DFT results

compound; space group; case; theory; remark; ΔE_sub [eV]
beta-indium(II) selenide; -; Sb substituting for Se, on 1 of 16 sublattice sites; PBEsol+D3(BJ); doubtful: it includes the strain energy of another functional's geometry; 1.93
MnHg₂S₃; I-4m2; Bi substituting for Hg, on 1 of 8 sublattice sites; DFT (PBEsol); -; 0.80